First-principles data

* orthorhombic Co2Pt7 (space group Fmmm): WC near-Fermi-level density of states (DOS, window half-width ≈ 0.2 eV) 1.041 states/eV per atom, near-E_F spin polarization -33.89 %, highest spin magnetic moment among all atomic sites 2.028 Bohr magnetons
* tetragonal Mn2PtNiN (space group P4/mmm), pressurized to 10 GPa: WC near-Fermi-level density of states (DOS, window half-width ≈ 0.2 eV) 0.811 states/eV per atom, near-E_F spin polarization 8.87 %, highest spin magnetic moment among all atomic sites 3.117 Bohr magnetons